DFT results

- Cu₂InAlS₄ (space group I4̄), temperature: 300: Boltzmann equation in the hybrid HSE06 average κL at room temperature (HSE06, BTE) 6.00 W/m·K, lattice contribution to the thermal conductivity at room temperature, minimized over direction (Boltzmann equation, HSE06 hybrid functional) 5.98 W/m·K, κL,max/κL,min at room temperature (HSE06, BTE) 1.01, average fractional linewidth Γ/ω at room temperature from the HSE06 phonon BTE 3.56 %, off-diagonal fraction κOD/κL at room temperature from phonon Boltzmann transport at the HSE06 level 2.13 %
- ZrSeS (space group P3m1), temperature: 300: Boltzmann equation in the hybrid HSE06+D3 (remark: relaxed again to a volume 8% smaller than its try's) average κL at room temperature (HSE06, BTE) 10.65 W/m·K, lattice contribution to the thermal conductivity at room temperature, minimized over direction (Boltzmann equation, HSE06 hybrid functional) 4.32 W/m·K, κL,max/κL,min at room temperature (HSE06, BTE) 3.19, average fractional linewidth Γ/ω at room temperature from the HSE06 phonon BTE 1.86 %, off-diagonal fraction κOD/κL at room temperature from phonon Boltzmann transport at the HSE06 level 0.70 %
- SrPbO₂ (space group P2₁/m), temperature: 300: Boltzmann equation in the hybrid HSE06+D3 average κL at room temperature (HSE06, BTE) 4.54 W/m·K, lattice contribution to the thermal conductivity at room temperature, minimized over direction (Boltzmann equation, HSE06 hybrid functional) 1.42 W/m·K, κL,max/κL,min at room temperature (HSE06, BTE) 5.76, average fractional linewidth Γ/ω at room temperature from the HSE06 phonon BTE 3.08 %, off-diagonal fraction κOD/κL at room temperature from phonon Boltzmann transport at the HSE06 level 3.97 %
- Cs₂Mg₃SnP₄ (space group Cm), temperature: 300: Boltzmann equation in the hybrid HSE06 average κL at room temperature (HSE06, BTE) 2.13 W/m·K, lattice contribution to the thermal conductivity at room temperature, minimized over direction (Boltzmann equation, HSE06 hybrid functional) 1.28 W/m·K, κL,max/κL,min at room temperature (HSE06, BTE) 2.50, average fractional linewidth Γ/ω at room temperature from the HSE06 phonon BTE 1.57 %, off-diagonal fraction κOD/κL at room temperature from phonon Boltzmann transport at the HSE06 level 4.23 %
- monazite-type BiPO₄, temperature: 300: Boltzmann equation in the hybrid HSE06 average κL at room temperature (HSE06, BTE) 1.20 W/m·K, lattice contribution to the thermal conductivity at room temperature, minimized over direction (Boltzmann equation, HSE06 hybrid functional) 1.00 W/m·K, κL,max/κL,min at room temperature (HSE06, BTE) 1.48, average fractional linewidth Γ/ω at room temperature from the HSE06 phonon BTE 5.50 %, off-diagonal fraction κOD/κL at room temperature from phonon Boltzmann transport at the HSE06 level 37.45 %
- Lu₂UO₆ (space group Immm), temperature: 300: Boltzmann equation in the hybrid HSE06 average κL at room temperature (HSE06, BTE) 6.57 W/m·K, lattice contribution to the thermal conductivity at room temperature, minimized over direction (Boltzmann equation, HSE06 hybrid functional) 6.23 W/m·K, κL,max/κL,min at room temperature (HSE06, BTE) 1.12, average fractional linewidth Γ/ω at room temperature from the HSE06 phonon BTE 3.87 %, off-diagonal fraction κOD/κL at room temperature from phonon Boltzmann transport at the HSE06 level 11.89 %
- Zn₂GeS₄ (space group I4̄2m), temperature: 300: Boltzmann equation in the hybrid HSE06 average κL at room temperature (HSE06, BTE) 12.68 W/m·K, lattice contribution to the thermal conductivity at room temperature, minimized over direction (Boltzmann equation, HSE06 hybrid functional) 10.49 W/m·K, κL,max/κL,min at room temperature (HSE06, BTE) 1.62, average fractional linewidth Γ/ω at room temperature from the HSE06 phonon BTE 1.46 %, off-diagonal fraction κOD/κL at room temperature from phonon Boltzmann transport at the HSE06 level 0.65 %
- hexagonal La₂O₂S, temperature: 300: Boltzmann equation in the hybrid HSE06 average κL at room temperature (HSE06, BTE) 10.17 W/m·K, lattice contribution to the thermal conductivity at room temperature, minimized over direction (Boltzmann equation, HSE06 hybrid functional) 7.94 W/m·K, κL,max/κL,min at room temperature (HSE06, BTE) 1.42, average fractional linewidth Γ/ω at room temperature from the HSE06 phonon BTE 1.76 %, off-diagonal fraction κOD/κL at room temperature from phonon Boltzmann transport at the HSE06 level 1.34 % [expt.: thermal conductivity 0.05 W/(cm K) (hexagonal, single crystal)]
- ordered Cd₀.₈Zn₀.₂Te (space group I4̄), temperature: 300, grain: 20: Boltzmann equation in the hybrid HSE06 average κL at room temperature (HSE06, BTE) 5.13 W/m·K, lattice contribution to the thermal conductivity at room temperature, minimized over direction (Boltzmann equation, HSE06 hybrid functional) 4.89 W/m·K, κL,max/κL,min at room temperature (HSE06, BTE) 1.07, average fractional linewidth Γ/ω at room temperature from the HSE06 phonon BTE 1.74 %, off-diagonal fraction κOD/κL at room temperature from phonon Boltzmann transport at the HSE06 level 2.18 %, orientation-averaged phonon thermal conductivity at room temperature for a crystallite size of 20 nm, calculated with the HSE06 hybrid functional 1.13 W/m·K
- Ag2GaAlO4 (space group P-3m1), temperature: 300: Boltzmann equation in the hybrid HSE06 average κL at room temperature (HSE06, BTE) 25.93 W/m·K, lattice contribution to the thermal conductivity at room temperature, minimized over direction (Boltzmann equation, HSE06 hybrid functional) 25.87 W/m·K, κL,max/κL,min at room temperature (HSE06, BTE) 1.01, average fractional linewidth Γ/ω at room temperature from the HSE06 phonon BTE 1.21 %, off-diagonal fraction κOD/κL at room temperature from phonon Boltzmann transport at the HSE06 level 1.06 %
- CuHg₂BSe₄ (space group I4̄), temperature: 300: Boltzmann equation in the hybrid HSE06 average κL at room temperature (HSE06, BTE) 0.84 W/m·K, lattice contribution to the thermal conductivity at room temperature, minimized over direction (Boltzmann equation, HSE06 hybrid functional) 0.79 W/m·K, κL,max/κL,min at room temperature (HSE06, BTE) 1.11, average fractional linewidth Γ/ω at room temperature from the HSE06 phonon BTE 4.00 %, off-diagonal fraction κOD/κL at room temperature from phonon Boltzmann transport at the HSE06 level 11.00 %
- PbGeTe2 (space group Pm), temperature: 300: Boltzmann equation in the hybrid HSE06 average κL at room temperature (HSE06, BTE) 1.41 W/m·K, lattice contribution to the thermal conductivity at room temperature, minimized over direction (Boltzmann equation, HSE06 hybrid functional) 1.00 W/m·K, κL,max/κL,min at room temperature (HSE06, BTE) 1.91, average fractional linewidth Γ/ω at room temperature from the HSE06 phonon BTE 3.55 %, off-diagonal fraction κOD/κL at room temperature from phonon Boltzmann transport at the HSE06 level 5.53 %